CrO(PO4) (P4/n) / PBEsol with spin-orbit coupling in second variation (remark: hardly tested for such a crystal) / orbital moment of the most magnetic atom in PBEsol: -0.013 μB
FeGe2 (I4/mcm) / PBEsol with spin-orbit coupling in second variation / orbital moment of the most magnetic atom in PBEsol: 0.051 μB